DFT results

At the r2SCAN level, CuTl2PSe2 [I-4m2] shows a density of states within about 0.2 eV of the Fermi level of 0.079 states/eV per atom. At the RPA@r2SCAN level, α-PbO2-type GeO2 [Pbcn] (remark: doubtful: it includes the strain energy of another functional's geometry) shows a formation energy of -1.84 eV/atom. As measured, GeO2 (phase not stated) has a formation enthalpy of -131.7 kcal/mol, or -1.904 eV/atom (298 K). At the HSE12 level, InGa3AsP3 [R3m] shows a calculated band gap of 1.92 eV. According to N12, La2AsTe [P4/mmm] (remark: without LO-TO splitting) has a highest zone-center phonon of 171 cm-1.